[r2SCAN] tetragonal Al5Ca2Ga2 in P4/mmm, no. 123, neutral gallium antisite on the aluminum site (Ga(Al)) (10-fold site), supercell of 36 atoms: mean radial displacement of the defect's first coordination shell (positive outward) = 0.027 Å, maximum host-atom displacement = 0.144 Å
[HISS] Na4InBr5, (100) film, about 14 Å thick ({310} on the underlying cubic axes): calculated band gap = 2.97 eV
[r2SCAN] monoclinic Cd3S5Se3Zn5 in Cm, no. 8, neutral zinc monovacancy (V(Zn)) (site 4 of 5), supercell of 32 atoms: mean radial displacement of the defect's first coordination shell (positive outward) = 0.019 Å, maximum host-atom displacement = 0.102 Å
[r2SCAN] PbCdSn2Te4 in C2/m, (010) surface, 8.8 Å film: electron affinity (EA) = 4.09 eV
[LDA] (100)-oriented tetragonal Ag2AsNaO4 surface in I-42m, no. 121, 4.9 Å thick film: VBM depth below vacuum = 5.06 eV
[r2SCAN] MnCo2Ge in Fm-3m, Zn substituting for Co, 1 in 16: mean density of states in a window of roughly ±0.4 eV centred on E_F = 0.324 states/eV per atom, spin polarization P close to the Fermi level = 46.87 %, M_tot per cell = 43.01 μ_B, highest spin moment of any atom = 3.372 μ_B
[r2SCAN] (110)-oriented orthorhombic CoK2Pd2S4 surface in Fmmm, no. 69, 10.5 Å thick film: total magnetic moment per atom = 0.22 μB/atom
[SCAN] zircon-type O4SiZr, magnesium on the silicon site (Mg(Si)), 1/6 substitution: calculated maximum gap around the Fermi energy = 4.605 eV, calculated highest occupied to lowest unoccupied eigenvalue gap = 0.000 eV [measured: undoped O4SiZr (body-centred tetragonal, I41/amd): band gap 6.5 eV (approximate)]